When the band of the bend of OH bonded to Hf (mixed with the Hf-O stretch of OH bonded to Hf; torsion of OH bonded to Si; the lower in wavenumber of 2 such; one mode per cell) at the reacting site before the step O-HfCl(OH)2* + H2O → O-Hf(OH)3* + HCl (earlier: HfCl4 binds at O-H and loses Cl as HCl, then H2O replaces the grafted group's Cl with OH, releasing HCl (twice)) on (101) surface of α-cristobalite SiO2 with 4.9 Q³ silanols/nm² (lateral cell size 1.6 nm²) is calculated with rev-vdW-DF2 (remark: not checked against measurements), the IR intensity per cell with the field normal to the surface is 7.5 km/mol. We ran r2SCAN+rVV10//rev-vdW-DF2 on *SiHF3 → *SiHF2 + *F on Mo5Si3(110) (Si-terminated) (remark: the same calculation in rev-vdW-DF2 missed its lab check) and found that its forward activation barrier from the adsorbed reactant is 0.92 eV and its transition-state energy referenced to the vapor-phase reactant is 0.65 eV. We ran r2SCAN on HSE06 geometries on the Cd–B complex (Cd_{Ga}–B_{Ga}) in wurtzite gallium nitride (0 charge state, S = 1/2, symmetry close to C1) and found that its total spin population on the B atoms is -0.01 electrons, its total spin population on the Cd atoms is 0.04 electrons, its total spin population on the Ga atoms is -0.01 electrons and its total spin population on the N atoms is 0.99 electrons. When Mo(HCl)(NH2)Cl4_ads → Mo(NH2)Cl4_ads + HCl_ads on Mo2N(001) (β phase, Mo/N surface termination) is calculated with harmonic transition-state theory on rev-vdW-DF2 (remark: this method missed its lab check on barriers), the log₁₀ of the forward rate constant kf (s⁻¹) at 200 °C is 12.3, the log₁₀ of the forward rate constant kf (s⁻¹) at 300 °C is 12.4, the log₁₀ of the forward rate constant kf (s⁻¹) at 400 °C is 12.4 and the log10(k_rev/s⁻¹) at 300 °C, per site at unit coverages is -8.5. We ran r2SCAN molecular dynamics on one impact of a neutral 25 eV Kr atom on initially bare Si(100), with buckled dimers (p(2×2)), after adding 13.5 F per nm² (incident along the normal, aimed at a point 0.1 Å from the highest Si atom, on a line that passes 1.30 Å from F 0.8 Å above the top and 1.50 Å from F 0.6 Å above the top, slab at 0 K, depths below the host's highest atom, negative above it) (remark: one trajectory, not a mean) and found that its nearest-neighbor distance of the projectile at t = 88 fs is 2.71 angstrom, its nearest-neighbor distance of the projectile at t = 130.3 fs is 2.80 angstrom, its nearest-neighbor distance of the projectile at t = 171.8 fs is 3.23 angstrom, its nearest-neighbor distance of the projectile at t = 212.2 fs is 3.09 angstrom, its nearest-neighbor distance of the projectile at t = 253.8 fs is 3.19 angstrom and its nearest-neighbor distance of the projectile at t = 295.8 fs is 3.72 angstrom. We ran DFT-HSE06 on Nb substituting for Pb (Nb_{Pb}) in tetragonal PTO (#99) and found that its zero-phonon line for hole capture in charge state +2 is 1.72 eV, its relaxation energy for hole capture in charge state +2 is 0.70 eV, its average phonon energy ⟨ħω⟩ for hole trapping at a defect of charge +2 is 71 meV, its lower bound to the Huang-Rhys S factor for hole capture at a centre in charge state +2 is 10.0, its classical hole capture barrier (q = +2) is 0.37 eV and its photoluminescence peak energy for radiative recombination of a valence-band hole with the defect in charge state +2 is 1.02 eV. When near-interface C_O in an a-Al2O3/a-InGaZnO4 stack (a-InGaZnO4 side of interface 2, d = 0.1 Å) is calculated with TASK (remark: one site in one model; shallow levels aren't counted; includes a wider rearrangement of the stack; its depth differs with its charge), the stable charge state at the a-InGaZnO4 VBM is 6 e and the stable defect charge for the Fermi level at the bottom of the conduction band of amorphous InGaZnO4 is 0.00 e. We ran r2SCAN + one-dimensional multiphonon theory with HSE06 coupling on Ga substituting for Zr (Ga_{Zr}) in baddeleyite (zirconium dioxide) (overall spin moment 3 μB when the defect charge is +2, 2 μB when it is +1) (remark: the same atoms are lower as another defect; one charge would lose its carrier to a band; the host also self-traps holes; from an extrapolated curve; such values missed their lab check badly, and real capture can be far faster) and found that its direct nonradiative multiphonon hole capture cross section at T = 300 K, initial charge state +1 is 2.3e-23 cm². When a surface Ga atom (bonded to 3 O, and to Cl of the adsorbate; 0.2 Å below the adsorbate-free surface's top heavy atom; one of 2 alike) beside reacted BCl3 (split into BCl2 (on Ga and O) and Cl (on Ga)) on beta-Ga2O3 (010) (clean surface) (surface concentration Γ = 0.73 nm⁻²) is calculated with HSE06 ΔSCF on r2SCAN+rVV10 geometries (remark: its lab check passed, but had no case like this; the surface is metastable, as it has a lower form; other products may be lower), the Ga 2p3/2 relative binding energy (substrate line set to zero) is 0.07 eV. We ran DFT-r2SCAN on an In atom (bonded to 4 O and 1 H; to 5 O without the defect; 2.13 Å from the defect) at an O vacancy holding one H (charge +1; as H on metal; the missing O was bonded to 3 In; nearest metals In at 2.0 Å, In at 2.1 Å, In at 2.4 Å, Ga at 3.1 Å and Zn at 3.3 Å) in amorphous mixed oxide of indium, gallium and zinc in the atomic proportions 2:3:1 (remark: not checked against measurements; a learned potential made the glass; without the cell's charged background, about 0.2 eV higher per unit of positive charge; with the core hole its sign may differ) and found that its In 1s BE shift (initial state only) vs. mean In BE of the defect-free film is 0.15 eV and its In 1s BE shift (initial state only, same atom, defective minus pristine) is 0.51 eV. We ran DFT-r2SCAN on S at an interstitial site (S_{i}) in cubic tantalum (#229) (lowest-energy site, S coordinated by 6 Ta) and found that its shortest S-Ta interatomic distance is 2.24 angstrom and its distance from S to the nearest ideal Ta lattice site is 1.65 angstrom. We ran r2SCAN+rVV10 on a 3-atom Nb cluster on bare MgO(100) (lowest form found, unreacted with the surface) (remark: this method missed its lab check) and found that its energy gain per atom on clustering of isolated adatoms (positive if clustering is favourable) is 1.83 eV, its dissociation energy for loss of one atom as an isolated adatom is 2.42 eV, its energy per atom above the bulk-metal reference is 3.27 eV and its per-atom atomisation energy of the adsorbed cluster into gas-phase atoms, leaving the clean slab is 3.49 eV.